Simulation summary

With DFT-LDA, we obtain for a substitutional indium impurity at the aluminum site (next to 2 P and 2 Sb) in triclinic Al2Ga6P7Sb in P1, no. 1 (1 of 4 replaced) a theoretical widest gap in the density of states around EF of 0.448 eV and a theoretical occupied-unoccupied gap of 0.448 eV.
Calculations on a substitutional silicon impurity at the germanium site in tetragonal Zn2Rh4TiGe in P4/mmm, no. 123 (1 of 4 replaced) with DFT (PBEsol) yield an energy of substitution of -0.70 eV.